Crystal	System	Theory	Remark	Mean number of cations bound to N	Mean bond length of N [Å]	Mean Bader charge of N [e]	Shortest distance from N to N [Å]	Shortest distance from N to O vacancy [Å]	Mean change in the bond vectors far from the dopants [Å]
free-standing (101) slab of tetragonal (P42/nmc) HfO2 with 6 cation layers	indexed on a 3.6 × 3.6 × 5.2 Å cell, bare, doped with 2 N for O and 1 O vacancy per 45 Å² cell, dopants in the second cation layer	r2SCAN+rVV10	not checked against measurements; the doped film is only metastable	4	2.170	-1.71	3.38	2.32	0.01